Computed values

1. Sc5Te4 (I4/m): r2SCAN+rVV10 ρλ along the worst axis 40.2 ×10⁻¹⁶ Ω m², degree of spin polarization of the current 47 %
2. In2Nb (P4/mmm): r²SCAN ρλ along the worst axis 83.7 ×10⁻¹⁶ Ω m²